{"compound": "a-Ti0.33(Si,Ge)0.67/Si0.5Ge0.5 interface model 1 with Sb_Ge in plane 2 (site 4, first shell of 3 Ge and 1 Si)", "method": "HSE06 with spin–orbit coupling", "energy change on segregation from the bulk [eV]": -0.77, "change in electron Schottky barrier height [eV]": -0.611}